First-principles data

Calculations on AgCu₂Zn₄ [No. 139] with LDA yield a density of states within about 0.2 eV of the Fermi level of 0.218 states/eV per atom. Calculations on AgBaOH [No. 129] with LDA yield a density of states within about 0.2 eV of the Fermi level of 0.118 states/eV per atom. Calculations on CsCl-type RuSi [Pm-3m] (-1.2% uniaxial strain along [111]) with GGA-PBEsol yield a density of states within about 0.2 eV of the Fermi level of 0.111 states/eV per atom, an energy relative to the unstrained cell of 1.322 meV/atom and a uniaxial stress, positive in tension of -2.976 GPa. With HSEsol, we obtain for TiNbRu₃Ga [No. 38] (+3% uniaxial deformation along [001]) a density of states within about 0.2 eV of the Fermi level of 0.109 states/eV per atom, an energy relative to the unstrained cell of 12.90 meV/atom and a uniaxial stress, positive in tension of 9.629 GPa. Calculations on IrNiSi₂ [No. 25] with HSEsol yield a density of states within about 0.2 eV of the Fermi level of 0.206 states/eV per atom and a mean Fermi velocity of 7.131 10⁵ m/s. Calculations on LuZrPSe [No. 160] with HSE06 yield a density of states within about 0.2 eV of the Fermi level of 0.204 states/eV per atom and a mean Fermi velocity of 4.101 10⁵ m/s. With GGA-PBEsol, we obtain for Cs₂ZnF₅ [No. 123] (biaxially strained by -2% in the (001) plane) (remark: doubtful: the average over energy may be far from the value at the Fermi level itself, and can even change the other way) a density of states within about 0.2 eV of the Fermi level of 0.853 states/eV per atom. Calculations on ordered Zr₀.₅Ti₀.₅Ni₃ [No. 65] with vdW-DF yield a density of states within about 0.2 eV of the Fermi level of 0.816 states/eV per atom. With HSE06, we obtain for rhombohedral Bi [R-3m] (+0.8% biaxial strain in the (11-20) plane) a density of states within about 0.2 eV of the Fermi level of 0.047 states/eV per atom, an energy relative to the unstrained cell of 0.892 meV/atom and a mean in-plane stress, positive in tension of 0.479 GPa. With HSE06, we obtain for Sr₂NiAuP₂ [No. 187] a density of states within about 0.2 eV of the Fermi level of 0.183 states/eV per atom, a shear modulus (Hill average) of 29.55 GPa, a Young's modulus (Hill average) of 78.39 GPa, an elastic constant C11 of 131.8 GPa, an elastic constant C12 of 94.20 GPa and an elastic constant C13 of 34.96 GPa. With optB86b-vdW, we obtain for V3CuN [Pm-3m] a density of states within about 0.2 eV of the Fermi level of 1.032 states/eV per atom. Calculations on Cr₂Mn₃Al [No. 123] (20 GPa) with WC yield a density of states within about 0.2 eV of the Fermi level of 0.639 states/eV per atom.